hybrid DFT (HSE06) predicts that Te on O's site in monoclinic HfO2 (P21/c) (on the O site with 4 Hf neighbours at a mean 2.20 Å, net spin 0 μB at charge +4 and 1 μB at charge +3) (remark: it has rearranged away from the named sites; one charge is never the lowest (negative U); an unsure charge correction; the host also self-traps holes; such barriers missed their lab check, and real ones can be far lower) has a classical capture barrier from the configuration-coordinate curves (hole capture at charge +3) of 0.35 eV and a Marcus capture barrier (hole capture at charge +3) of 0.33 eV.